Simulation summary

GGA-PBE predicts that Ba2NiRhO6 (barium nickel rhodium oxide) (Fm-3m, #225) has a formation energy of -1.53 eV/atom.
r²SCAN predicts that ScMn2Ni4Si2 (scandium manganese nickel silicide) (I4/mmm, #139) has a formation energy of -0.54 eV/atom.
r²SCAN predicts that the Zr-Be compound ZrBe2 (I41/amd, #141) has a formation energy of -0.14 eV/atom.
r²SCAN gives CsNa3(N3)4 (C2/m) a formation energy of -0.10 eV/atom.
GGA-PBE gives K3FeO4 (I-42m) a formation energy of -1.41 eV/atom.
r²SCAN gives the Lu-Pd-Pb compound LuPdPb (F-43m, #216) a formation energy of -0.73 eV/atom.
r²SCAN+rVV10 predicts that CsCl-type CsBr (Pm-3m) has a formation energy of -2.06 eV/atom. As measured, it has a formation enthalpy of -2.05 eV/atom (298 K).
HSE predicts that Mg3Al2P4 (magnesium aluminum phosphide) (I222, #23) has a formation energy of -0.66 eV/atom.
r²SCAN gives the Mg-Ni-Ru-Sn compound Mg2NiRu3Sn2 (Pn-3m, #224) a formation energy of -0.18 eV/atom.
r²SCAN gives LuAsS (I4/mmm, #139) a formation energy of -1.65 eV/atom.
r²SCAN+U predicts that LiCrMoO4 (C2/c) has a formation energy of -2.20 eV/atom.
HSE gives RbAuI2 (P4/mbm) a formation energy of -0.92 eV/atom.
GGA-PBE predicts that KHf4S8 (potassium hafnium sulfide) (F-43m, #216) has a formation energy of -1.45 eV/atom.
GGA-PBE gives monoclinic CrF2 a formation energy of -2.21 eV/atom. Experimentally, it has a formation enthalpy of -761.5 kJ/mol (298 K).
r²SCAN+rVV10 predicts that CuB2C8N8 (C2/m, #12) has a formation energy of 0.32 eV/atom.
r²SCAN gives TlInTe2 (I-4m2) a formation energy of -0.43 eV/atom.
HSEsol predicts that PbHgIn2Se4 (lead mercury indium selenide) (I222, #23) has a formation energy of -0.41 eV/atom.
r²SCAN+rVV10 predicts that K3Ru4P5 (potassium ruthenium phosphide) (Cmcm, #63) has a formation energy of -0.59 eV/atom.
GGA-PBE gives CaMnAs2 (calcium manganese arsenide) (P21/m, #11) a formation energy of -0.68 eV/atom.
r²SCAN+D3 predicts that KAgLa2S4 (Cmcm) has a formation energy of -1.93 eV/atom.
r²SCAN+U gives Li2NiTiO4 (lithium nickel titanium oxide) (P2/m, #10) a formation energy of -2.43 eV/atom.
GGA-PBE predicts that the Ni-Be compound NiBe5 (F-43m, #216) has a formation energy of -0.24 eV/atom.
r²SCAN gives the Mn-Pt-Ga compound Mn2PtGa (I4/mmm, #139) a formation energy of -0.51 eV/atom.
r²SCAN gives EuSi2 (europium silicide) (I41/amd, #141) a formation energy of -0.57 eV/atom.